At the r2SCAN+U+rVV10 level, a neutral Mo-site vacancy (V_Mo) in MoYSbO₆ (space group P4̄2₁m) (Mo-rich) shows a formation energy of 9.61 eV. At the r2SCAN level, a neutral O-site vacancy (V_O) in MoCa₂TeO₈ (space group P2) (O-rich) shows a formation energy of 2.12 eV. At the r2SCAN level, a neutral Cu vacancy in KNa2Cu2AgP2 (space group P-3m1) (Cu-rich) shows a formation energy of 1.31 eV. At the r2SCAN level, a neutral Ta-site vacancy (V_Ta) in Li₂TaNbO₆ (lithium tantalum niobium oxide) (space group R3) (Ta-rich) shows a formation energy of 14.60 eV. According to r2SCAN+rVV10, a neutral W-site vacancy (V_W) in W₈Se₁₁S₁₄ (space group P3̄) (W-rich) has a formation energy of 6.50 eV. At the r2SCAN level, a neutral N-site vacancy (V_N) in HfTi₂AlN (hafnium titanium aluminum nitride) (space group Cmcm) (N-rich) shows a formation energy of 4.66 eV. According to r2SCAN, a neutral O-site vacancy (V_O) in 3R-GaCuO₂ (O-rich) has a formation energy of 5.00 eV. At the r2SCAN level, a neutral O-site vacancy (V_O) in Li₅Mn₆O₁₆ (lithium manganese oxide) (space group R32) (O-rich) shows a formation energy of -0.25 eV.